First-principles data

We ran DFT (PBE) on hexagonal Sc3Ni3As2S (P-62m) and found that its formation energy is -0.99 eV/atom. When cubic TiMn2Pt intermetallic (F-43m) is calculated with DFT (PBE), the formation energy is -0.28 eV/atom. When orthorhombic MgCuP (magnesium copper phosphide) (Pnma) is calculated with DFT (PBE), the formation energy is -0.45 eV/atom. When tetragonal Dy2MgGe2 (dysprosium magnesium germanide) (P4/mbm) is calculated with DFT (PBE), the formation energy is -0.78 eV/atom. When LaFeSn2 (P4/nmm) is calculated with r2SCAN meta-GGA, the formation energy is -0.34 eV/atom. When tetragonal NaVN2 (sodium vanadium nitride) (P4/nmm) is calculated with r2SCAN+rVV10, the formation energy is -0.94 eV/atom. We ran r2SCAN+rVV10 on orthorhombic CsMgPdF5 (cesium magnesium palladium fluoride) (Imma) and found that its formation energy is -2.80 eV/atom. When cubic Ba2InNbO6 (barium indium niobium oxide) (Fm-3m) is calculated with HSE06 hybrid DFT, the formation energy is -2.70 eV/atom. We ran r2SCAN meta-GGA on Hf2NiOs (Fm-3m) and found that its formation energy is -0.57 eV/atom. When monoclinic Cr2CClF (P2/m) is calculated with r2SCAN+rVV10, the formation energy is -1.27 eV/atom. We ran r2SCAN+rVV10 on tetragonal Ca2Sc2CAs2 (I4/mmm) and found that its formation energy is -1.25 eV/atom. We ran r2SCAN meta-GGA on Fe2CrVO6 (R-3) and found that its formation energy is -2.12 eV/atom. When hexagonal TiC (titanium carbide) (P6_3/mmc) is calculated with r2SCAN meta-GGA, the formation energy is -0.75 eV/atom. Measurements on TiC (NaCl type, Fm-3m) find a formation enthalpy of -185 kJ/mol (298 K). We ran r2SCAN meta-GGA on tetragonal Ca2PdPt2Be intermetallic (P4_32_12) and found that its formation energy is -0.83 eV/atom. We ran r2SCAN meta-GGA on Lu2O2(SO3) (Cc) and found that its formation energy is -2.94 eV/atom. When antifluorite Ag2Te is calculated with r2SCAN+rVV10, the formation energy is -0.01 eV/atom. Measurements on Ag2Te (orthorhombic) find a formation enthalpy of -36 kJ/mol, or -0.124 eV/atom (298 K).